Within r²SCAN+rVV10, an antipolar Pbca Hf0.5Zr0.5O2 (100) slab in vacuum (6 cation layers) (hkl relative to a 10.0 Å × 5.2 Å × 5.1 Å cell, alternating Hf and Zr cation planes, each surface covered with 1 NH3 per 27 Å² cell) (remark: not checked against measurements) is found to have a tensile surface stress along the 5.06 Å in-plane lattice vector (compression negative) of -2.24 N/m, a surface stress perpendicular to the 5.06 Å cell edge (tensile positive) of 0.35 N/m and a shear surface stress along the 5.06 Å cell edge (absolute value) of 0.56 N/m.